Computed values

Cd5OS4 (space group I-4m2) by HSE06 → lowest optical phonon at the zone centre (negative if imaginary) 40.70 cm⁻¹
ZnIrFeHf (space group F-43m) by r²SCAN (remark: doubtful: the run may have ended in a false, metastable or unconverged electronic or spin state) → lowest optical phonon at the zone centre (negative if imaginary) 51.94 cm⁻¹